DFT results

compound; case; functional; remark; decadic logarithm of the uptake rate ratio r(Cu(111))/r(SiO2) at 150 °C
clean Cu(111) vs. amorphous SiO2 with 4.1 OH/nm²; "initial uptake of (cyclopentadienyl)tris(dimethylamido)hafnium after the inhibitor methanethiol (100 Pa; a layer with a one-molecule gap in each cell wherever it stays), precursor at 10 Pa"; transition-state theory on rev-vdW-DF2//r2SCAN+rVV10 (no better than guessing on published processes); "this method missed its lab check on sticking probabilities; first steps on ideal surfaces, not a film's selectivity; one patch of a glass that a learned potential made; the slab has a lower form; this approach missed its lab check on selectivity"; -8.7